We ran r²SCAN on an O atom (bonded to 2 In and 1 Ga; 3.78 Å from the defect) at interstitial H (charge -1; as H on metal; nearest metals In at 1.8 Å, In at 1.9 Å, Zn at 2.2 Å, Zn at 2.9 Å and Zn at 3.2 Å) in amorphous In-Ga-Zn oxide (In:Ga:Zn = 1:1:2) (remark: such values missed their lab check; a learned potential made the glass; usually not the lowest form at this charge; includes a lasting rearrangement of the glass) and found that its ¹⁷O NMR quadrupolar coupling parameter C_Q is 4.00 MHz and its electric-field-gradient (EFG) asymmetry η is 0.17.
When an O atom (bonded to 1 In, 1 Ga and 2 Zn; 2.99 Å from the defect) at an O vacancy holding one H (charge +1; as H on metal; the missing O was bonded to 1 In, 1 Ga and 2 Zn; nearest metals Ga at 1.9 Å, Zn at 2.0 Å, Zn at 2.4 Å, In at 2.8 Å and Zn at 3.6 Å) in amorphous phase of In-Ga-Zn-O with 1:3:6 cation stoichiometry is calculated with r²SCAN (remark: such values missed their lab check; a learned potential made the glass), the ¹⁷O NMR quadrupolar coupling parameter C_Q is -2.13 MHz and the electric-field-gradient (EFG) asymmetry η is 0.75.